We ran DFT (PBEsol) on Li12Bi4SO11 in Amm2 and found that its density of electronic states g(E) within roughly 0.4 eV on either side of the Fermi level is 0.208 states/eV per atom.

We ran DFT (PBE) on Ta in No. 139 and found that its density of electronic states g(E) within roughly 0.4 eV on either side of the Fermi level is 1.188 states/eV per atom and its highest Γ-point phonon frequency of the simulation cell is 151.8 1/cm.

When TaW2MoS8 in No. 187 is calculated with DFT (r2SCAN) (remark: doubtful), the density of electronic states g(E) within roughly 0.4 eV on either side of the Fermi level is 0.170 states/eV per atom.

We ran DFT (PBEsol) on Zr4Al3C6 in P63/mmc (at 5 GPa) and found that its density of electronic states g(E) within roughly 0.4 eV on either side of the Fermi level is 0.096 states/eV per atom.

We ran DFT (LDA) on HfTaMoC3 in No. 12 and found that its density of electronic states g(E) within roughly 0.4 eV on either side of the Fermi level is 0.393 states/eV per atom.

When Nb2W2S5Se3 in No. 156 is calculated with DFT (PBE) (remark: doubtful), the density of electronic states g(E) within roughly 0.4 eV on either side of the Fermi level is 0.373 states/eV per atom.

We ran DFT (PBE) on TaMoN2 in C2/m (-1.6% uniaxial strain along [010]) and found that its density of electronic states g(E) within roughly 0.4 eV on either side of the Fermi level is 0.383 states/eV per atom, its strain energy is 3.674 meV per atom and its uniaxial stress σ (positive in tension) is -7.019 GPa.

We ran DFT (PBE) on CuMn4AlSe8 in F-43m and found that its density of electronic states g(E) within roughly 0.4 eV on either side of the Fermi level is 0.457 states/eV per atom, its spin polarisation of the electronic states near the Fermi level is 57.42 % and its maximum atom-resolved spin moment is 3.778 μ_B.

We ran DFT (PBEsol) on MnTi2O4 in Fd-3m and found that its density of electronic states g(E) within roughly 0.4 eV on either side of the Fermi level is 0.532 states/eV per atom, its spin polarisation of the electronic states near the Fermi level is -31.21 % and its maximum atom-resolved spin moment is 3.592 μ_B.

When Ba2La2MnO6 in No. 139 (-1% uniaxial strain parallel to [110]) is calculated with PW91 (remark: doubtful), the density of electronic states g(E) within roughly 0.4 eV on either side of the Fermi level is 0.195 states/eV per atom and the spin polarisation of the electronic states near the Fermi level is -29.67 %.

We ran DFT (PBEsol) on Mn2AsCl in No. 8 (same cell size and shape as Mn2PCl) and found that its density of electronic states g(E) within roughly 0.4 eV on either side of the Fermi level is 0.729 states/eV per atom and its maximum atom-resolved spin moment is 3.018 μ_B.

When ZrMoCS in P-6m2 (+1% biaxial strain in the (0001) plane, other dimensions held) is calculated with DFT (PBEsol), the density of electronic states g(E) within roughly 0.4 eV on either side of the Fermi level is 0.525 states/eV per atom, the strain energy is 3.351 meV per atom and the direction-averaged in-plane stress σip (positive for tension) is 4.165 GPa.